At the r2SCAN+rVV10 on rev-vdW-DF2 geometries level, an ordered monolayer of the thiol C6H6S (R-SH → RS* + ½ H2, R = phenyl) on uncoated θ-TaN(0001) whose outermost layer is Ta (grafting density 4.48 molecules/nm², 2 per simulation cell) (remark: not checked against measurements) shows a work function of the uncoated surface of 5.24 eV.
According to rev-vdW-DF2, an ordered monolayer of the sulfonic acid C8H18O3S (R-SO3H → RSO3* + ½ H2, R = octyl) on clean iridium (111) surface (grafting density 4.49 molecules/nm², 2 per simulation cell) (remark: not checked against measurements) has a work function of the uncoated surface of 5.79 eV.
According to optB88-vdW on rev-vdW-DF2 geometries, an ordered monolayer of the amine C12H27N (R-NH2 → RNH2*, R = dodecyl) on clean gold (111) surface (grafting density 4.58 molecules/nm², 1 per simulation cell) (remark: not checked against measurements; noisy by about 0.05 eV; without the herringbone reconstruction) has a work function of the uncoated surface of 5.46 eV.
According to optB88-vdW on rev-vdW-DF2 geometries, an ordered monolayer of the phosphonic acid C12H27O3P (R-PO(OH)2 → RPO3H* + ½ H2, R = dodecyl) on bare Ni(111) (3.21 molecules per nm², 1 per cell) (remark: not checked against measurements; noisy by about 0.05 eV) has a work function of the uncoated surface of 5.39 eV.
At the optB88-vdW on rev-vdW-DF2 geometries level, an ordered monolayer of the amine C8H19N (R-NH2 → RNH2*, R = octyl) on bare Re(0001) (4.36 molecules per nm², 2 per cell) (remark: not checked against measurements; noisy by about 0.05 eV) shows a work function of the uncoated surface of 5.26 eV.
At the optB88-vdW on rev-vdW-DF2 geometries level, an ordered monolayer of the thiol C10H5F17S (R-SH → RS* + ½ H2, R = 1H,1H,2H,2H-perfluorodecyl) on clean rhodium (111) surface (grafting density 2.68 molecules/nm², 1 per simulation cell) (remark: not checked against measurements; noisy by about 0.05 eV) shows a work function of the uncoated surface of 5.46 eV.
At the optB88-vdW on rev-vdW-DF2 geometries level, an ordered monolayer of the thiol C6HF5S (R-SH → RS* + ½ H2, R = pentafluorophenyl) on bare NiAl(110) (2.89 molecules per nm², 1 per cell) (remark: not checked against measurements; noisy by about 0.05 eV) shows a work function of the uncoated surface of 4.90 eV.
At the optB88-vdW on rev-vdW-DF2 geometries level, an ordered monolayer of the phosphonic acid C7H9O3P (R-PO(OH)2 → RPO3H* + ½ H2, R = benzyl) on bare TiN(100) (4.48 molecules per nm², 2 per cell) (remark: not checked against measurements; noisy by about 0.05 eV) shows a work function of the uncoated surface of 3.18 eV.